Compound, Case, Functional, Remark, Result
"SrTiO3 (perovskite, 8 f.u. cell, 4 Ba in place of Sr)", "one quasi-random cell, (110) film at 0% biaxial strain, space group Cc, pseudocubic axes a ≤ b, single domain at 0 K and fixed strain", DFT-PBEsol, "the same calculation in r2SCAN+rVV10 missed its lab check; functionals disagree over twofold along one direction; for one orientation of the dopants; the cell is polar, so this may be a frozen ferroelectric's response; omits the quantum motion that keeps real SrTiO3 non-polar", directionally averaged static relative permittivity ε_r 109; static out-of-plane permittivity 85.4; a-axis static dielectric constant 109; static permittivity in the b direction 109; static dielectric constant along c 109
"InGaZnO4 (amorphous, surface OH: 6.9 nm⁻²)", "band of the O-H stretch of hydrogen-bonded OH bonded to two Zn (one mode per cell) at the reacting site after the step O-H* + O-ZnEt* → (O)2Zn* + C2H6 (earlier: ZnEt2 binds at O-H and loses Et as C2H6), cell area 1.2 nm²", rev-vdW-DF2, "such values missed their lab check in r2SCAN+rVV10; one small patch, and a learned potential made the glass; the product may have lower forms", wave number (harmonic) 3475 cm-1
"coherent, periodic (110) multilayer of perovskite-phase SrTiO3 and SrSnO3", "1/1 cation-layer period, stress-free, P21 symmetry", HSE06 on r2SCAN+rVV10 geometries, not checked against measurements, calculated electronic band gap 4.8 eV
SnS-type PbSnSSe monolayer with an upper Sn–Se sublayer and a lower Pb–S sublayer, relaxed from a polar start, DFT-PBEsol, not checked against measurements; it has no polar well, calculated electronic band gap 0.8 eV
4H-carborundum, "C-on-Si antisite neighboring a substitutional N impurity at the C site, polytype: 4H, defect charge: 0, total spin: 1/2, C site: hexagonal, Si site: quasi-cubic, approx. defect point group: Cs", r2SCAN on HSE06 geometries, -, total spin population on the C atoms 0.73 electrons; total spin population on the N atoms 0.02 electrons; total spin population on the Si atoms 0.24 electrons
reaction Al(N(CH3)2)3* → Al(N(CH3)2)2* + N(CH3)2* on Al/Ni-terminated NiAl(110) precovered with 2.4 acac per nm², "1.64 nm² cell, acac: acetylacetonate", rev-vdW-DF2, this method missed its lab check on clean surfaces' barriers, "barrier height from the adsorbed reactant to the transition state 0.87 eV; E_TS − E(gas-phase reactant) 0.30 eV; transition-state destabilisation relative to the clean surface, both energies referenced to the gas (positive = less stable) 2.18 eV"
MgCl2(10-14), "reaction Mg(PF3)* + 2 Cl* → Mg vacancy + MgCl2(PF3)(g) at a top Mg atom (originally bonded to 5 Cl), 1.56 nm² cell", ωB97M-V//r2SCAN+rVV10, not checked against measurements, etch product desorption energy 3.52 eV
"HfO2(001) (monoclinic, clean surface)", "Cl atom (in Cl3Si; bonded to Si, and to Hf of the surface) of reacted SiCl4 (split into Cl3Si (on Hf and O) and Cl (on Hf)), surface coverage 0.95 nm⁻²", r2SCAN on r2SCAN+rVV10 geometries, "the surface is metastable, as it has a lower form; includes a rearrangement of the slab; other products may be lower", "initial-state Bader charge of Cl (no core hole) -0.72 e; Bader charge on core-ionised Cl, counting the hole's positive charge 0.01 e; Bader electrons gained by the adsorbate upon core-hole creation (overestimates the charge transfer) 0.16"